Computed values

| Compound | Space group | lab value | Functional | Remark | Result |
|---|---|---|---|---|---|
| ErAgTe2 | P-421m | - | r2SCAN+rVV10 shifted to the HSE06 gap | - | no(589 nm) 3.75; c-axis refractive index at 589 nm 3.70 |
| Sc6SnSe5 | C2/m | - | r²SCAN | - | real relative permittivity (n² − k²) at 633 nm 4.5; ε2 at 633 nm 9.4 |
| RbK2TaSe4 | I-42m | - | r2SCAN+rVV10 shifted to the HSE06 gap | - | direct absorption onset at α = 1 μm⁻¹ 2.84 eV; calculated energy difference ΔE (absorption onset minus band gap) 0.04 eV; direct absorption onset at α = 10 μm⁻¹ 3.20 eV; direct-transition absorption coefficient α(589 nm) 0.00 per μm; ideal solar cell efficiency for a 0.5 μm thick absorber with direct absorption only 6.5 % |
| Nb2VW | Fm-3m | - | r²SCAN | - | lightness in the CIE L*a*b* color space 79; CIELAB red-green coordinate a* -1; b* coordinate in CIELAB colour space 2; colour coordinate C* (CIELAB) 2 |
| Li4SiO4 | Cmcm | - | r²SCAN | - | C44 65.3 GPa; C55 55.9 GPa; C66 52.4 GPa |
| ScTiCu4Ga2 | P4/mmm | - | r²SCAN | - | K0 134 GPa |
| Y2RuSn2 | Ibam | - | r²SCAN | - | ⟨ε2^inter⟩ (800–2500 nm) 31 |
| TlAlGeS3 | P21/m | - | r²SCAN | - | electron effective mass mn* (density of states) 1.5 m_e; effective density of states for electrons at T = 300 K 4.6e+19 cm⁻³; CB1–CB2 separation 0.00 eV; effective mass of holes 0.55 m_e; mh* (DOS) 1.0 m_e; Nv at 300 K 2.6e+19 cm⁻³ |
| gamma-SeO2 | - | SeO2 (selenolite, tetragonal, P42/mbc): density = 4.161 g/cm³ (299 K, X-ray diffraction) | r2SCAN+rVV10 | - | shear modulus 17.2 GPa; Young modulus 43.6 GPa; Poisson ratio (ν) 0.27; density 4.42 g/cm^3; hydrostatic bulk modulus 27.0 GPa; AU 2.9 |
| Sr2ScZrAs4 | P2/m | - | r2SCAN+rVV10 | - | reflectance dip wavelength 410 nm; minimum reflectance of the dip 24 % |
| GeB4O7 | Pmn21 | - | r2SCAN + SOC | - | spin-splitting energy ΔE (VB) 0.00 meV; spin splitting of the conduction band 0.00 meV |
| Fe3Zn2 | P-1 | - | r²SCAN | metallic, and in good metals electrons carry most of the heat | Pugh's ratio B/G 2.40; longitudinal speed of sound 5.20 km s⁻¹; sound velocity vT (shear mode) 2.69 km s⁻¹; mean sound speed 3.02 km s⁻¹; ΘD 387 K; κph,min 1.1 W m-1 K-1 |
| CuSbF6 | P-31c | - | r²SCAN | - | bare plasma frequency ωpl 0.57 eV; r.m.s. Fermi speed 1.32 ×10⁵ m/s; ρλ 315 ×10⁻¹⁶ Ω m²; plasma frequency along the direction where it is lowest 0.56 eV; largest intraband plasma frequency 0.58 eV; ρλ product along the best axis 280 ×10⁻¹⁶ Ω m² |
| CaAu | Cmcm | - | r²SCAN | - | reflectance dip wavelength 530 nm; minimum reflectance of the dip 37 % |
| Ti2FeAl | P4/mmm | - | r²SCAN | - | volume per atom 14.8 A^3/atom |
| Li3PuO4 | I4/mmm | - | r²SCAN | - | energy separation to the next valence band of the same spin 0.22 eV |
| Cr3S4-type Co3Se4 | - | Co0.75Se (alloy, γ): formation enthalpy = -0.423 eV/atom (873 K result recalculated to 298 K with estimated heat capacity, isopiestic vapour pressure) | r²SCAN | - | E_form -0.30 eV atom⁻¹ |
| PaZrI4 | Cm | - | HSE | - | calculated direct band gap 0.92 eV |
| ReO2 | Pbcn | - | r²SCAN | - | C11 387 GPa; C12 271 GPa; C13 186 GPa; C22 473 GPa; C23 170 GPa; C33 529 GPa |
| K3TeS2 | P-62m | - | r2SCAN+rVV10 | - | energy above the ground-state hull 42 meV per atom; cohesive energy per atom 2.95 eV atom⁻¹; density 2.50 g/cm^3; heat of formation with spin-orbit effects included -1.045 eV atom⁻¹ |
| ZrIn2 | Pnma | - | r²SCAN | - | worst-axis resistivity scaling figure of merit ρ0 × λ 27.9 ×10⁻¹⁶ Ω m² |
| Li2PdI6 | P-31m | - | r2SCAN shifted to the HSE06 gap + SOC | - | refractive index extrapolated to infinite wavelength 3.01; electronic part of the relative permittivity (εel) 9.07; index of refraction n for 589 nm light 2.68; long-wavelength birefringence 0.328; birefringence at a wavelength of 589 nm 0.114; direct absorption onset at α = 1 μm⁻¹ 0.89 eV |
| NiSi3P4 | I-42m | - | r²SCAN | - | Pugh's ratio B/G 1.64; longitudinal speed of sound 8.10 km s⁻¹; sound velocity vT (shear mode) 4.69 km s⁻¹; mean sound speed 5.21 km s⁻¹; ΘD 599 K; κph,min 1.5 W m-1 K-1 |
| BaLaCrTiO6 | Pmma | - | r²SCAN | - | antiferromagnetic-to-paramagnetic transition temperature 221 K; mean-field estimate of the ordering temperature 430 K; ΘCW -469 K; spin-wave bandwidth 86 meV; maximum magnon velocity 27 km s⁻¹ |